First-principles data

GGA-PBE gives a freestanding sheet of PtS2 (P-3m1) (2 ML) a CBM depth below vacuum of 4.53 eV. GGA-PBE predicts that the Mo2Fe (0 0 1) surface (Fmmm) (slab thickness = 12.9 Å) has a net magnetic moment μ of 0.75 μB per atom. GGA-PBE predicts that a neutral O monovacancy (V_{O}) (next to 1 Ga) in ZnTlGaO4 (R3m) (28 atoms/cell) has a calculated maximum gap around the Fermi energy of 0.839 eV and a calculated electronic gap between occupied and empty levels of 0.839 eV. PBEsol+D3 gives Mg3ZnGe2Si2N8 (P1) an average electron effective mass of 0.27 m0. B3LYP predicts that the (0 0 1) surface of wulfenite (PbMoO4) (I41/a) (slab thickness = 6.0 Å) has a calculated band gap of 4.66 eV. GGA-PBEsol gives Ca2MgPdZn (Imm2) a unit cell dimension a of 4.354 Å, a b-axis lattice constant of 8.883 Å, a c-axis length of 6.012 Å, a density ρ of 3.946 g/cc, a mean nearest-neighbor separation of 2.817 Å and a min. internuclear distance of 2.577 Å. WC gives the Ti3NbN4 (11-20) surface (R-3m) (slab thickness = 7.4 Å) a work function of 2.98 eV. BLYP predicts that the SnSi2 (0 1 0) surface (Imm2) (slab thickness 6.1 Å, H-passivated) has an ionization potential (IP) of 4.70 eV.